DFT results

Task: estimate the RPBE ΔSCF on r²SCAN+rVV10 geometries result for a Ru atom (bonded to H and 6 C, and to 2 Si and Ni of the surface) of intact adsorbed RuCp2 on NiSi(010) (clean surface, Pnma indexing, b = shortest axis) (surface coverage 0.89 nm⁻²) (remark: its lab check passed, but had no case like this; the thin slab distorts; the surface is metastable, as it has a lower form; partly dissociated, with a bond stretched by over 18%; its calibration, in a metal, may not carry over; less sure for a transition metal in a compound).
Answer: core-level Ru 3d5/2 binding energy (from the Fermi level, calibrated to one measured line) 280.03 eV

Task: estimate the RPBE ΔSCF on r²SCAN+rVV10 geometries result for a surface Ru atom (bonded to 9 Ru, and to Cl of the adsorbate; level with the adsorbate-free surface's top heavy atom; one of 5 alike) beside the adsorbed product of the step SiCl4 → SiCl3* + Cl* on bare Ru(0001) (coverage 0.99 per nm²) (remark: its lab check passed, but had no case like this; the product may have lower forms).
Answer: core-level Ru 3d5/2 binding energy (from the Fermi level, calibrated to one measured line) 279.74 eV and core-level Ru 3d5/2 binding-energy shift (relative to the substrate's own line) -0.25 eV

Task: estimate the PBEsol ΔSCF on r²SCAN+rVV10 geometries result for a Ru atom (in C5H5Ru; bonded to 5 C, and to 4 Al of the surface) of the adsorbed product of the step RuCp2 → Ru(C5H5)* + C5H5* on clean (111) surface of aluminum (surface coverage 0.91 nm⁻²) (remark: its lab check passed, but had no case like this; its calibration, in a metal, may not carry over; the product may have lower forms; less sure for a transition metal in a compound).
Answer: core-level Ru 3d5/2 binding energy (from the Fermi level, calibrated to one measured line) 279.34 eV

Task: estimate the r²SCAN ΔSCF on r²SCAN+rVV10 geometries result for a Ru atom (bonded to 4 O) of intact adsorbed RuO4 on (110) face of silicon whose topmost atoms each carry a single hydrogen atom (surface coverage 0.80 nm⁻²) (remark: its lab check passed, but had no case like this; its calibration, in a metal, may not carry over; at best metastable, as a reacted form is lower; a bond of the surface opens; less sure, as electrons probably drifted into a level that the hole pulls down; functionals disagree widely; less sure for a transition metal in a compound).
Answer: core-level Ru 3d5/2 binding energy (from the vacuum level of the adsorbate-free surface, calibrated to one measured line) 288.77 eV